Computed values

compound; space group; functional; result; experiment
B1 LaTe; -; PBEsol; "electron-phonon-coupling-weighted log-average phonon energy 8.5 meV; intrinsic London penetration depth 47 nm; clean-limit coherence length 2985 nm; electron–phonon coupling constant times mean square phonon energy 49 meV²"; -
Ca(SH)2; P-3m1; HSE06; calculated smallest direct gap 5.00 eV; -
potassium copper chloride K3CuCl5; C2/c; r²SCAN+rVV10; calculated band-gap energy 0.63 eV; -
CuAl2AsSe2; I-4m2; r²SCAN; mean atomic volume 22.0 A^3/atom; -
Na3TlAg2O6; C2/m; HSE06; calculated smallest direct gap 2.29 eV; -
intermetallic LiY2CuSn2; P3m1; r²SCAN; bulk modulus K 69 GPa; -
rubidium potassium silver oxide RbK2AgO2; Pnnm; HSE06; "calculated smallest direct gap 3.00 eV; volumetric mass density 3.51 g cm⁻³"; -
potassium nickel hydride KNiH3; Pm-3m; PBE; mean atomic volume 9.7 A^3/atom; -
sodium copper iron oxide Na3CuFe2O6; C2/m; r²SCAN+U; "volumetric mass density 4.52 g cm⁻³; energy above the lowest-energy combination of other phases 18 meV atom⁻¹"; -
SrMn(PO4)2; C2/m; r²SCAN+U; ΔHf -2.62 eV per atom; -
L10 FePt; -; r²SCAN with spin-orbit coupling in second variation; orbital magnetic moment of the most magnetic atom (r2SCAN) 0.057 μB; -
intermetallic ZrAl; P6mm; r²SCAN; "volumetric mass density 5.07 g cm⁻³; energy above the lowest-energy combination of other phases 104 meV atom⁻¹; cohesive energy per atom 5.08 eV per atom; total density of states (TDOS) at EF 0.55 per eV per atom"; ZrAl (Cmcm): density 5.022 g/cm³ (X-ray density)
intermetallic Mn4Ni3Cu3Be2; P-6m2; r²SCAN; magnetic moment 0.00 μB per atom; -
nickel cobalt fluoride Ni2CoF6; P4_2/mnm; r²SCAN; ΔHf -2.25 eV per atom; -
LiGaO2; Fd-3m; r²SCAN; bulk modulus K 151 GPa; -
lutetium rhodium oxide Lu3RhO6; R3; r²SCAN+rVV10; mean atomic volume 12.7 A^3/atom; -